We ran HSE12s on AgSeO₃ (P1̄) and found that its calculated bandgap is 0.57 eV.
When the (010) surface plane of BaWN₃ (C2/m) (3.9 Å film) is calculated with DFT-HSE06, the calculated bandgap is 1.60 eV.
When the (101) surface plane of LaAgOSe (P4/nmm) (11.2 Å film) is calculated with DFT-HSE06, the calculated bandgap is 1.94 eV.
We ran PBEsol+DMFT on the (100) surface of VCrFe (P4/nmm) (5.7 Å film) and found that its calculated bandgap is 0.00 eV.
We ran HSE12s on ZrTiTa₃Si₄ (P2₁) and found that its calculated bandgap is 0.00 eV.
We ran BEEF-vdW on a thin (101̄1)-oriented layer of PtAg (about 9 Å thick ({20-21} on the underlying hexagonal axes)) and found that its calculated bandgap is 0.00 eV.
We ran HISS on a thin (100)-oriented layer of CaAgCuSi₂ (about 8 Å thick, with Cd for the outermost Ag) and found that its calculated bandgap is 0.00 eV.
We ran DFT (LDA) on the (100) surface plane of BaPt₂Ga₂ (P4/nmm) (4.4 Å film) and found that its calculated bandgap is 0.00 eV.
We ran DFT-HSE06 on V₂Ru₂Ga (Cmcm) and found that its calculated bandgap is 0.00 eV.
We ran DFT-PBEsol on the (11-20) surface of InBi (P63mc) (4.7 Å film) and found that its calculated bandgap is 1.13 eV.
We ran HLE16 on Mg₂PbMnO₆ (R3) and found that its calculated bandgap is 1.06 eV.
We ran HSE12s on the (101) surface of IrCo4Al5 (P4/mmm) (11.2 Å film) and found that its calculated bandgap is 0.00 eV.
When the (001) surface plane of Zr₆Zn₅In (Immm) (19.6 Å film) is calculated with DFT-HSE06, the calculated bandgap is 0.00 eV.
We ran DFT-r2SCAN on the (100) surface plane of Cu₅GaAl₂ (I4/mmm) (6.3 Å film) and found that its calculated bandgap is 0.00 eV.
When bulk In0.5Ga0.5P (alloy, F-43m) is measured, the band gap is 1.85 eV (direct). We ran DFT-r2SCAN on the (112̄0) surface plane of ordered In₀.₅Ga₀.₅P (R3̄m) (6.0 Å film) and found that its calculated bandgap is 0.21 eV.
When the (110) surface of La2AuP2O (C2/m) (8.0 Å film) is calculated with DFT-HSE06, the calculated bandgap is 0.82 eV.